Computed values

Solute Ag atoms in niobium nitride in P-6m2 (chemical-potential range limited by precipitation of the pure elements or by vacancies forming spontaneously, without other compounds as competing phases) was studied in r²SCAN (remark: not checked against measurements; a lower, disordered structure isn't counted; this route is in doubt), where its equilibrium activation energy for diffusion by the interstitial mechanism, relative to its most stable site (Nb-rich limit) equals 9.93 eV and its equilibrium activation energy for diffusion by the interstitial mechanism, relative to its most stable site (N-rich limit) equals 12.59 eV.
A H interstitial defect next to a missing N atom in cubic boron nitride (charge +1, spin 1/2, about C3v symmetry, nucleus: B with 3 N at 1.49 to 1.51 Å, 1.98 Å from the atom with the most spin, mean of 3 alike) was studied in r²SCAN on HSE06 geometries (remark: in a test radical the isotropic part was over 25% off the all-electron value), where its isotropic hyperfine parameter a for ¹¹B equals 62.3 MHz and its ¹¹B anisotropic hyperfine constant b (A∥ = a + 2b) equals 12.7 MHz.